According to HSE06 ΔSCF on r2SCAN+rVV10 geometries, a B atom (in BCl2; bonded to 2 Cl, and to O of the surface) of reacted BCl3 (split into BCl2 (on O) and Cl (on In)) on clean (111) facet of bixbyite-structured In₂O₃ (adsorbate coverage of 0.56 per nm²) (remark: its lab check passed, but had no case like this; other products may be lower) has an E_B(B 1s) (adsorbate-free surface E_vac = 0, calibrated to one experimental line) of 197.85 eV.